Calculated properties

short-circuited Rh(111)/Hf<sub>0.5</sub>Zr<sub>0.5</sub>O<sub>2</sub>(111)/Rh(111) capacitor with the film in the ferroelectric Pca2_1 phase, 6 cation planes thick, ordered alloy, fcc Rh strained to fit the film, abrupt single-domain model, polarization counted from cubic fluorite, with 1/2 O removed for each outermost cation at its top interface, polarized away from the top interface, at the interface that the polarization points away from
functional: r2SCAN+rVV10
remark: not checked against measurements
areal density of O(film)–Rh(electrode) contacts: 6.6 per nm²
length of the shortest contact between oxygen in the film and rhodium in the electrode: 2.06 Å
⟨d⟩ of O(film)–Rh(electrode) contacts: 2.19 Å
areal density of Zr(film)–Rh(electrode) contacts: 19.9 per nm²
length of the shortest contact between zirconium in the film and rhodium in the electrode: 2.68 Å
⟨d⟩ of Zr(film)–Rh(electrode) contacts: 3.25 Å